First-principles data

| Compound | Space group | Method | Remark | Result | experimental value |
|---|---|---|---|---|---|
| BaAg2(011) (Imma)/Ru(10-10) (P6_3/mmc) interface, fit 3 | - | r2SCAN+rVV10 | - | work of separation 2.33 J/m²; shortest distance across 2.68 Å; contact potential -2.57 eV | - |
| Ga0.6875In0.3125As/Al0.8125Ga0.1875As0.875Sb0.125 interface (substrate: GaAs(001)) | - | HSE06 with spin–orbit coupling | - | electron barrier from the first layer into the second 0.432 eV; hole barrier from the first layer into the second 0.312 eV; calculated first layer's gap 0.878 eV; calculated second layer's gap 1.62 eV | - |
| Pmc21 AlInN2(110) [wurtzite (10-10)] on R-3m Sr2NBr(0001) | - | r2SCAN+rVV10 with HSE06 band edges | - | valence offset (film less substrate) 0.167 eV; conduction offset (film less substrate) -0.196 eV | - |
| Fm-3m ZrO2(110) on I41/a CaWO4(001) | - | r2SCAN+rVV10 | - | work of separation 0.744 J/m²; shortest distance across 2.27 Å; interface dipole -0.0773 eV | - |
| In2AlN3 | Cmc21 | an estimate of the branch point (r2SCAN) | - | height of the branch point above the valence-band top 1.85 eV | - |
| film of SnO2(110) (P4_2/mnm) on SiC2N4(110) (Pn-3m) | - | r2SCAN+rVV10 with HSE06 band edges | - | valence offset (film less substrate) 0.556 eV; conduction offset (film less substrate) -2.15 eV | - |
| SiC(110) (F-43m)/Nb2O5(100) (C2/c) interface | - | r2SCAN+rVV10 | - | work of separation 2.29 J/m²; shortest distance across 1.43 Å; interface dipole -0.163 eV | - |
| BaGeS3 (010) | #14 | r2SCAN+rVV10 | - | surface energy 0.54 J/m2 | - |
| AlAs/Ge interface (substrate: GaAs0.5P0.5(110)) | - | HSE06 with spin–orbit coupling | - | hole barrier from the first layer into the second -1.27 eV; calculated first layer's gap 1.70 eV; calculated second layer's gap 0.556 eV | the interface of Ge with AlAs: valence band offset 0.93 eV (Ge's edge is the higher, 300 K) |
| ZnIn2Se4(001) (I-4)/Ge(100) (Fd-3m) interface, fit 3 | - | r2SCAN+rVV10 | - | work of separation 0.899 J/m²; shortest distance across 2.52 Å; interface dipole -0.118 eV | - |
| film of InAs(110) (F-43m) on BeO(10-10) (P6_3mc), fit 2 | - | r2SCAN+rVV10 with HSE06 band edges | - | valence offset (film less substrate) 3.54 eV; conduction offset (film less substrate) -5.76 eV | - |
| Cr2AlC(0001) (P6_3/mmc)/BAs(110) (F-43m) interface | - | r2SCAN+rVV10 | this method failed a lab check: work of separation | work of separation 3.48 J/m² | - |
| HgI2/InSe van der Waals heterostructure | - | HSE06 with r2SCAN's spin-orbit shift | - | calculated lower sheet's gap 2.39 eV; calculated upper sheet's gap 2.56 eV | - |
| Hg0.5Cd0.5Te/InSb on InSb(110) | - | HSE06 with spin–orbit coupling | - | hole barrier from the first layer into the second -0.374 eV; calculated first layer's gap 0.426 eV; calculated second layer's gap 0.0771 eV | - |
| P63/mmc Re(10-10) on P63mc GaN(10-10) | - | r2SCAN+rVV10 with HSE06 band edges | this method failed a lab check: a barrier's change between two metals on one substrate | electron barrier 1.25 eV; hole barrier 1.95 eV | Re on GaN: Schottky barrier for electrons 0.82 eV |
| film of Ba2BiSbO6(11-20) (R-3) on InP(110) (F-43m) | - | r2SCAN+rVV10 with HSE06 band edges | - | valence offset (film less substrate) -0.915 eV; conduction offset (film less substrate) 0.404 eV | - |
| amorphous SiO2/HfO2 with a mixed-oxide dipole layer (50% Ba, 50% Nb) | - | DFT (r2SCAN) | a learned potential made the glass | threshold shift -0.804 V; added thickness 3.20 Å; energy per cation from its crystalline oxide -1.07 eV | - |
| Ag(100) (Fm-3m)/InN(10-10) (P6_3mc) interface, fit 2 | - | r2SCAN+rVV10 | - | shortest distance across 2.23 Å; interface dipole -0.474 eV | - |
| Pna21 ZnGeN2(010) on I4/mcm Ba3SiO5(110) | - | r2SCAN+rVV10 with HSE06 band edges | - | valence offset (film less substrate) 1.14 eV; conduction offset (film less substrate) -0.539 eV | - |
| Li(110) (Im-3m)/YPd3(111) (Pm-3m) interface | - | r2SCAN+rVV10 | - | work of separation 2.01 J/m²; shortest distance across 2.39 Å; contact potential -0.906 eV | - |
| monolayer α-In2Se3 (octahedral In down) on ZrC(100) | - | r2SCAN+rVV10 with HSE06 band edges | this method failed a lab check: a barrier's change between two contacts, against spectra | electron barrier -0.522 eV; hole barrier 2.06 eV | - |
| film of SiC2N4(100) (Pn-3m) on KBr(100) (Fm-3m) | - | r2SCAN+rVV10 with HSE06 band edges | - | valence offset (film less substrate) -0.149 eV; conduction offset (film less substrate) -0.102 eV | - |
| Nb4AlC3(0001) (P6_3/mmc)/CuInO2(11-20) (R-3m) interface | - | r2SCAN+rVV10 | this method failed a lab check: work of separation | work of separation 2.92 J/m² | - |
| film of Ba2ZnBi2(010) (Ibam) on SiO2(01-11) (P3_221) | - | r2SCAN+rVV10 with HSE06 band edges | - | valence offset (film less substrate) 4.53 eV; conduction offset (film less substrate) -3.30 eV | - |
| CoSi on a CdZnTe2(110) substrate | - | DFT (r2SCAN) | - | interface energy 1.92 J/m² | - |
| Pbca HfO2(011) on P3121 GeO2(10-10) | - | r2SCAN+rVV10 with HSE06 band edges | - | valence offset (film less substrate) 0.659 eV; conduction offset (film less substrate) 1.24 eV | - |
| Re on AlSb(001) | - | DFT (r2SCAN) | - | interface energy 1.40 J/m² | - |
| film of Te(10-10) (P3_121) on SrO(100) (Fm-3m) | - | r2SCAN+rVV10 with HSE06 band edges | - | valence offset (film less substrate) 1.39 eV; conduction offset (film less substrate) -2.97 eV | - |
| film of Si(111) (Fd-3m) on BeO2H2(001) (P2_12_12_1), fit 2 | - | r2SCAN+rVV10 with HSE06 band edges | - | valence offset (film less substrate) 5.75 eV; conduction offset (film less substrate) -0.734 eV | - |
| film of HoAuSn(110) (F-43m) on AlGaAs2(112) (P-4m2) [zincblende (110)] | - | r2SCAN+rVV10 with HSE06 band edges | 4f levels left out | valence offset (film less substrate) 1.05 eV; conduction offset (film less substrate) -0.663 eV | - |
| LaOI/SnSe2 van der Waals heterostructure | - | HSE06 with r2SCAN's spin-orbit shift | - | calculated lower sheet's gap 1.45 eV; calculated upper sheet's gap 4.50 eV | - |
| P63/mmc Ti2InN(0001) on P21/c LaTaO4(100), fit 3 | - | r2SCAN+rVV10 | - | shortest distance across 1.97 Å; interface dipole 2.64 eV | - |